Simulation summary

In5GaN6 (P2/m)
functional: BLYP
remark: doubtful: it includes the strain energy of another functional's geometry
energy of formation: 0.51 eV per atom

Cs₃AgTe (P6₃/m)
functional: revTPSS
remark: doubtful: it includes the strain energy of another functional's geometry
energy of formation: -0.54 eV per atom

Nb₂CuCS₂ (P3m1), biaxially strained by -1.5% in the (112̄0) plane, cell otherwise fixed
functional: DFT-r2SCAN
density of states within about 0.2 eV of the Fermi level: 0.240 states/eV per atom
energy relative to the unstrained cell: 8.690 meV/atom
mean in-plane stress, positive in tension: -6.560 GPa

Cd₃Mg₃S₅Te (P3m1)
functional: PBEsol+D3
remark: doubtful: the gap is so narrow that the bands may be crossed or inverted
calculated smallest direct gap: 0.136 eV

Rb₂TiBr₆ (I4/m)
functional: GW (G₀W₀@HSE06)
calculated smallest direct gap: 3.834 eV

Pd₂AgSn (P4/mmm)
functional: MACE-MPA-0 (machine-learned potential)
bulk modulus: 103 GPa

Ge4SiC3 (P3m1)
functional: LAK
remark: doubtful: it includes the strain energy of another functional's geometry
energy of formation: 0.48 eV per atom

Sc₂CoRu₂Ir (C2/m)
functional: DFT-r2SCAN
net moment: 0.26 μB per atom

Zn2SSe (P3m1), +1.5% uniaxial strain along [0001]
functional: PBE0
calculated smallest direct gap: 3.229 eV

KLiBe2P2 (P-3m1)
functional: DFT-PBEsol
shear modulus (Hill average): 39.58 GPa
Young's modulus (Hill average): 94.00 GPa
elastic constant C11: 175.1 GPa
elastic constant C12: 35.85 GPa
elastic constant C13: 20.85 GPa

MgHgZn2Te4 (P-4m2)
functional: PBEsol+D3
elastic Debye temperature: 168.4 K

RuPSe (P2₁/c), at 12 GPa
functional: PET-MAD-S 1.6 (machine-learned potential)
remark: without LO-TO splitting
top optical phonon: 405 cm⁻¹

SrLa (P3̄m1)
functional: DFT-PBEsol
resistivity times mean free path, ρλ (in the basal plane): 26.82 10⁻¹⁶ Ω m²
resistivity times mean free path, ρλ (along c): 28.27 10⁻¹⁶ Ω m²
Poisson's ratio (Hill average): 0.293
longitudinal speed of sound in a polycrystal: 2.696 km/s
transverse speed of sound in a polycrystal: 1.460 km/s
elastic Debye temperature: 139.3 K

ScInGa₂N₄ (C2/m)
functional: PET-OMat-S (machine-learned potential)
mean lattice thermal conductivity at 300 K: 4.736 W/(m K)
mean lattice thermal conductivity at 300 K with a single isotope of each element: 4.743 W/(m K)

Al3B2Sb5 (Imm2)
functional: DFT-r2SCAN
remark: without LO-TO splitting
top optical phonon: 529 cm⁻¹

Mg₂CdZnTe₄ (R3m)
functional: PET-OMAD-S (machine-learned potential)
lowest optical phonon at the zone centre (negative if imaginary): 22.01 cm⁻¹